| crystal | case | functional | remark | log10(θ) at adsorption-desorption equilibrium for the intact molecule, 250 °C, reactions ignored |
|---|---|---|---|---|
| amorphous SiO2 with a methylated surface, used as a model of SiOCH, having 2.8 Si-CH3 and 1.4 OH per square nanometer | tricarbonyl(trimethylenemethane)ruthenium adsorbed on a full inhibitor layer of methanesulfonic acid (bound by MeSO3H + OH* → CH3SO3* + H2O; 0.7 per nm²), supercell area 1.45 nm², p_gas = 10 Pa | transition-state theory on optB88-vdW//r2SCAN+rVV10 | not checked against measurements; one patch of a glass that a learned potential made; the slab may have a lower form; with estimated vibrations | -8.3 |